First-principles data

Formula  System  Method  Remark  Shortest Ni-Ni distance within the cluster [Å]  Shortest distance to a surface As atom [Å]  Net Bader charge on the cluster [e]  Net Hirshfeld spin moment on the cluster [μB]  Adhesion energy against the free cluster frozen in this shape (positive if bound) [eV]
2-atom nickel nucleus on the clean GaAs(110) surface  lowest-energy isomer located, incl. any surface reaction  r2SCAN+rVV10  an atom lies within the surface; it reacts with the surface, and a lower structure may well be missing  2.94  2.28  -0.09  0.0  6.30